Computed values

orthorhombic barium fluoride [Pnma, #62]
functional: DFT-HSE06
computed minimum direct band gap: 9.188 eV
measured: BaF2 (fluorite, Fm-3m): smallest direct gap = 11.0 eV (single crystal, Γ15-Γ1 interband transition, above exciton peak, reflection spectra)